With r2SCAN meta-GGA, we obtain for ZnCd4SeTe4 in R3m a formation energy of -0.59 eV per atom.